Simulation summary

compound  space group  system  method  remark  result  lab value
Rh5Cu2Ga3  R-3m  -  r²SCAN  -  enthalpy of formation -0.50 eV per atom  -
L10 FePd  -  -  r2SCAN with spin-orbit coupling in second variation  -  orbital contribution μL to the moment of the most magnetic atom in r²SCAN 0.055 μ_B  -
lithium gallium silicide LiGaSi  F-43m  -  GGA-PBE  -  G-modulus 47 GPa; Young's modulus of elasticity 112 GPa  -
potassium silver manganese chloride KAgMnCl6  I-4  -  r2SCAN+U  -  net spin moment 0.00 μ_B/atom  -
Hf-Ti-Al compound HfTi5Al3  P-6m2  -  r²SCAN  -  density ρ 5.41 g cm⁻³; formation energy with respect to competing phases 29 meV/atom; E_coh 4.84 eV per atom; Fermi-level density of states 0.97 per eV per atom  -
rubidium aluminum fluoride RbAlF4  P6222  -  GGA-PBE  -  net spin moment 0.00 μ_B/atom  -
BaSrCaWO6  F-43m  -  r²SCAN  -  enthalpy of formation -3.03 eV per atom  -
calcium ruthenium rhodium silicide CaRuRh2Si2  Imma  -  r²SCAN  -  V/N 15.9 A^3/atom  -
half-Heusler NbCoGe  -  -  r²SCAN  -  calculated direct band gap 1.73 eV  -
sodium tin nitride NaSnN  P63mc  start: HSE06  derived from G0W0 from HSE06  -  G₀W₀ quasiparticle gap opening relative to HSE06 0.40 eV  -
Ni(NH3)2I2  Imm2  -  r2SCAN+rVV10  -  density ρ 3.39 g cm⁻³; E_coh 3.24 eV per atom  -
Mn-Be compound MnBe2  Fd-3m  -  r²SCAN  -  G-modulus 156.3 GPa; Young's modulus of elasticity 315 GPa  -
La-Rh-Pb compound LaRhPb  P-62m  -  r²SCAN  -  enthalpy of formation -0.77 eV per atom  -
lutetium bismuth indium oxide Lu2BiInO6  R3  -  r2SCAN+U  -  enthalpy of formation -2.74 eV per atom  -
SiPH6I  Cmc21  -  r2SCAN+D4  -  calculated direct band gap 4.84 eV  -
Mn-Au-Zn compound MnAuZn  I4mm  -  r²SCAN  -  density ρ 11.18 g cm⁻³; E_coh 2.94 eV per atom; Fermi-level density of states 0.214 per eV per atom  -
Gd2Hf3O9  P1  -  GGA-PBE  -  density ρ 9.22 g cm⁻³; formation energy with respect to competing phases 45 meV/atom; E_coh 7.34 eV per atom  -
ZrTi2N3I3  Pmmn  -  GGA-PBE  -  density ρ 4.51 g cm⁻³; formation energy with respect to competing phases 42 meV/atom; E_coh 5.29 eV per atom  -
cubic perovskite SrCoO3  Pm-3m  -  GGA-PBE  -  density ρ 5.74 g cm⁻³; formation energy with respect to competing phases 112 meV/atom; E_coh 4.89 eV per atom; Fermi-level density of states 0.65 per eV per atom  density 5.605 g/cm³ (perovskite, from unit-cell volume)
lithium yttrium vanadium oxide LiYVO4  P4/nmm  -  r2SCAN+U  -  enthalpy of formation -2.98 eV per atom  -
lead europium sulfide PbEuS2  P4/mmm  -  r2SCAN+rVV10  the magnetic order is undecided  maximum atomic magnetic moment μ_max 6.80 μ_B; magnetic polarization J 0.00 T; magnitude of the spin polarization at the Fermi level 0.0 %; energy change from FM to the most stable non-FM ordering -4 meV per magnetic atom  -
CaDyScSe4  P2/m  -  r2SCAN+rVV10  4f moments left out  net spin moment 0.00 μ_B/atom  -
BaFe2As2  I4/mmm  -  r²SCAN  -  enthalpy of formation -0.68 eV per atom  -
CaOs4B4  P42/n  -  GGA-PBE  -  enthalpy of formation -0.26 eV per atom  -
titanium bromide TiBr  P-3m1  -  rev-vdW-DF2  -  V/N 21.2 A^3/atom  -
orthorhombic perovskite ScVO3  -  -  r2SCAN+rVV10  -  enthalpy of formation -3.28 eV per atom  -
Ca2AlAsO6  R-3  -  HSE  -  calculated direct band gap 4.66 eV  -
Cs-La-Fe compound Cs8LaFe  P-3m1  -  r²SCAN  -  density ρ 2.43 g cm⁻³; formation energy with respect to competing phases 156 meV/atom; E_coh 1.25 eV per atom; Fermi-level density of states 1.04 per eV per atom  -
Co-Rh-Pt compound Co2RhPt2  I4mm  -  r²SCAN  -  V/N 13.5 A^3/atom  -
InSbTe2  R-3m  -  r2SCAN+rVV10  -  density ρ 6.51 g cm⁻³; formation energy with respect to competing phases 88 meV/atom; E_coh 2.81 eV per atom; Fermi-level density of states 0.05 per eV per atom  -
potassium cadmium arsenide KCdAs  P63/mmc  -  r2SCAN+rVV10  -  net spin moment 0.00 μ_B/atom  -
cesium sodium tantalum sulfide Cs2NaTaS4  Fddd  -  r²SCAN  -  V/N 36.0 A^3/atom  -